Computed values

DFT-PBEsol predicts that Mo₁₄NbTi (Cmmm, orthorhombic) (+3% uniaxial strain along [001], other dimensions held) has a near-Fermi-level density of states (DOS, window half-width ≈ 0.4 eV) of 0.610 states/eV per atom and a uniaxial tensile stress (negative in compression) of 11.26 GPa.